BaMg$_2$Bi$_2$ (P$\bar{3}$m1, No. 164); HSE06; calculated minimum direct band gap 1.12 eV
SiPN$_3$ (C2/c, No. 15); HSE06; calculated minimum direct band gap 3.10 eV